Computed values

## AgSnBi (space group Cm)
OFR2 results
calculated E_g: 0.0 eV

## Ag2Zn5Al (space group I4/mmm), started as I4/mmm
GGA-PBEsol results
volume per atom: 15 Å³/atom

## VMnIrNi (space group Pmmm)
GGA-PBEsol results
remark: doubtful
Debye temperature Θ_D from the average sound velocity: 500.1 K

## Y4SnPTe2 (space group P2/m)
GGA-PBEsol results
volume per atom: 27 Å³/atom

## Na5CuAs2 (space group R-3m)
MACE-MPA-0 (machine-learned potential) results
G_VRH: 10.30 GPa
isotropic Young's modulus in the Voigt–Reuss–Hill (VRH) scheme: 27.72 GPa
c11: 55.60 GPa
c12: 23.82 GPa
c13: 10.25 GPa
c33: 68.96 GPa

## AgRhGeS4 (space group Imma)
MACE-MPA-0 (machine-learned potential) results
remark: without LO-TO splitting
highest optical phonon frequency at Γ: 359 cm^-1

## CoAu3 (space group I4/mmm)
PBEsol+SOC results
remark: not the ground state
total magnetic moment per atom: 0.4 Bohr magnetons per atom

## Sn4TiSSe9 (space group P3m1)
rVV10 results
softest optical mode frequency at q = 0 (negative if unstable): -66.22 cm^-1